First-principles data

| Crystal | Space group | Case | Functional | Remark | Net spin moment of the cell [μB] | Largest spin moment on one atom [μB] |
|---|---|---|---|---|---|---|
| ScGaAlN3 | P3m1 | Cd substituting for Ga (site 2 of 2), 1 in 6 | DFT (PBE) | doubtful: the moment doesn't fit the electron count, so bands are partly filled on this k-mesh | 0.750 | 0.142 |
| cubic Ge$_3$N$_4$ | I$\bar{4}$3d | C replacing N (C$_{N}$), 6.25% C | vdW-DF-C09 | - | 1 | 0.642 |